CsZnInBr<sub>2</sub>Cl<sub>4</sub> (space group C2) / r²SCAN / conduction-band effective mass 0.74 mₑ
ZrTiTe<sub>4</sub> (space group P2/m), under biaxial strain of -1.2% in the (100) plane / r2SCAN+D3(BJ) / E<sub>strained</sub> − E<sub>unstrained</sub> 2.668 meV/atom / mean in-plane stress σ<sub>∥</sub> (positive = tensile) -1.170 GPa
Ca<sub>3</sub>PI<sub>3</sub> (space group Pmm2) / DFT-LDA / conduction-band effective mass 0.65 mₑ
AgCuVSO<sub>3</sub> (space group P1) / GGA-PBEsol / electronic DOS in a window of about ±0.2 eV centered on the Fermi energy 0.427 states/eV per atom
B4PAs2Sb (space group Pmm2) / GGA-PBEsol / calculated band gap E<sub>g</sub> 0.5 eV
CsLiMgO<sub>2</sub> (space group C2/m) / BEEF-vdW / enthalpy of formation -2.0 eV per atom
silver aluminum telluride (space group P3m1) / GGA-PBEsol / B<sub>0</sub> 58 GPa
Na<sub>5</sub>BiF<sub>8</sub> (space group C2/m) / GGA-PBEsol (remark: doubtful: it relaxed to a cell whose proportions differ from the given one's by over 8%) / conduction-band effective mass 1.20 mₑ
Pb<sub>4</sub>Cd<sub>2</sub>Se<sub>3</sub>Te<sub>3</sub> (space group Cm) / AM05 (remark: doubtful: it includes the strain energy of another functional's geometry) / enthalpy of formation -0.4 eV per atom
Y<sub>2</sub>ZrScP<sub>2</sub> (space group Immm) / DFT-LDA / cell volume per atom 20 Å³ per atom
NbPdSi (space group P-62m) / r2SCAN+rVV10 / cell volume per atom 15 Å³ per atom
MgHg<sub>2</sub>S<sub>3</sub> (space group Cmc2<sub>1</sub>) / PET-OMAD-S (machine-learned potential) / enthalpy of formation -0.6 eV per atom
CaAu<sub>4</sub>Sb (space group F-43m), lattice parameters set to SrAu<sub>4</sub>Sb values / GGA-PBEsol / electronic DOS in a window of about ±0.2 eV centered on the Fermi energy 0.372 states/eV per atom / intraband plasma frequency ω<sub>p</sub> (isotropic average) 3.660 eV / ρ × λ (directional average) 20.00 10⁻¹⁶ Ω m²
CrIrAu<sub>2</sub> (space group P4/mmm) / HSE / calculated band gap E<sub>g</sub> 0.0 eV
wurtzite zinc selenide (space group P6<sub>3</sub>mc) / HSE / calculated band gap E<sub>g</sub> 2.5 eV; vs observed: band gap 2.8 eV (wurtzite, 0 K, direct)
Ba<sub>3</sub>Eu<sub>3</sub>Ca<sub>2</sub>Mg<sub>4</sub> (space group I4/mmm) / MACE-MPA-0 (machine-learned potential) (remark: not the ground state) / enthalpy of formation 0.0 eV per atom
titanium monoboride (space group Cmcm) / r²SCAN / room-temperature resistivity 15 μΩ-cm; vs observed: TiB (Pnma): resistivity 40 μΩ cm (293 K)
SrNiAuZn (space group R3m), on the lattice of SrNiCuZn / HSE (remark: without LO-TO splitting) / highest phonon wavenumber at q = 0 (without LO–TO splitting) 234 1/cm
ZrMgSi (space group P-6m2), lattice parameters set to ZrZnSi values / WC / electronic DOS in a window of about ±0.2 eV centered on the Fermi energy 0.171 states/eV per atom / avg. Fermi velocity v<sub>F</sub> 4.073 10⁵ m/s
ScIn<sub>3</sub>Bi<sub>2</sub>O<sub>4</sub> (space group Amm2) / SevenNet-0 (machine-learned potential) / maximum zone-centre vibrational frequency of the computational cell 575.7 1/cm
Ba<sub>2</sub>RuGaO<sub>6</sub> (space group Fm-3m) / MACE-MPA-0 (machine-learned potential) (remark: not the ground state) / frequency of the lowest Γ-point optical mode (negative values denote imaginary frequencies) 120.5 1/cm
W<sub>2</sub>NiAl<sub>3</sub> (space group R-3m) / OFR2 / cell volume per atom 13 Å³ per atom
Ta2Pt (space group I4/mmm) / revTPSS / electronic DOS in a window of about ±0.2 eV centered on the Fermi energy 0.976 states/eV per atom / avg. Fermi velocity v<sub>F</sub> 3.825 10⁵ m/s
cesium strontium fluoride (space group R-3c) / GGA-PBEsol (remark: without LO-TO splitting) / highest phonon wavenumber at q = 0 (without LO–TO splitting) 419 1/cm